Computed values

Crystal; Case; Method; Remark; Average bond length in cation layer 1 from the surface with the higher vacuum level [Å]; Average bond length in cation layer 2 from the surface with the higher vacuum level [Å]; Average bond length in cation layer 3 from the surface with the higher vacuum level [Å]; Average bond length in cation layer 4 from the surface with the higher vacuum level [Å]; Average bond length in cation layer 5 from the surface with the higher vacuum level [Å]; Average bond length in cation layer 6 from the surface with the higher vacuum level [Å]
antipolar Pbca Hf₀.₅Zr₀.₅O₂ (011) slab in vacuum (12 cation layers); indices based on a 10.0 × 5.2 × 5.1 Å unit cell, layered Hf/Zr ordering, bare surfaces; r²SCAN+rVV10; not checked against measurements; 2.042; 2.135; 2.146; 2.143; 2.142; 2.142